Simulation summary

According to hybrid DFT (HSE06), a (100)-oriented Ni₂PtZr₂ surface [#127] (slab thickness = 10.3 Å) has an electronic DOS in a window of about ±0.2 eV centered on the Fermi energy of 0.478 states/eV per atom.